With LDA, we obtain for the neutral Ge vacancy (V_Ge) (site 1 of 5) in Si6Ge5Sn (space group No. 156) (periodic cell with 36 atoms) (remark: doubtful: the moment doesn't fit the electron count, so bands are partly filled on this k-mesh) a net μ_spin per cell of 0.665 μ_B and a largest local spin magnetic moment μ_spin of 0.047 μ_B.

Calculations on PtNiZn2 (space group No. 47) with PBEsol (remark: without LO-TO splitting) yield a highest-frequency Γ mode without LO–TO splitting of 234 1/cm.

With PBEsol, we obtain for the neutral Ga vacancy (V_Ga) in ordered Ga0.25Al0.75As (space group No. 1) (32 atoms per supercell, pure elements as reference) a formation energy of 3.71 eV.

With r2SCAN, we obtain for the neutral Ga vacancy (V_Ga) (4-fold site) in Ga4C (space group No. 166) (periodic cell with 30 atoms) a density of states N(E) averaged over approximately EF ± 0.4 eV of 0.259 states/eV per atom.

With PBE0@PBE, we obtain for a 2D slab of Bi3SbTe6 (space group No. 8) (1-layer) a valence band maximum below the vacuum level of 5.79 eV.

Calculations on a 2D slab of Hf4Se3STe4 with HSE06 (remark: doubtful: the step to a band edge, which was taken from another method's bands, may not hold here) yield a calculated band gap of 0.27 eV.

With PBE, we obtain for the Ta4WC5(010) surface (space group No. 71) (d_slab = 8.8 Å) an E_vac − EF of 3.68 eV.

With PBE, we obtain for the (110) surface of L10 FeNi (space group P4/mmm) (5.2 Å film) a magnetization M of 1.77 μ_B/atom.